First-principles data

| crystal | case | functional | remark | transition-state level, with the zero of energy at the separated reactants [eV] | barrier height measured from the adsorbed state [eV] |
|---|---|---|---|---|---|
| amorphous SiO2 with 4.1×10¹⁴ OH/cm² | reaction [C2H3O2]* + Zr(NMe2)4 → NMe2* + [C2H3O2]Zr(NMe2)3 (Zr(NMe2)4 = tetrakis(dimethylamido)zirconium) at a full inhibitor layer of acetic acid (bound by AcOH + OH* → C2H3O2* + H2O; 3.4 per nm²), less one molecule per cell,, 1.45 nm² periodic slab model | ωB97M-V//r²SCAN+rVV10 | not checked against measurements; an unconfirmed saddle; one patch of a glass that a learned potential made; the slab has a lower form | -0.95 | 0.13 |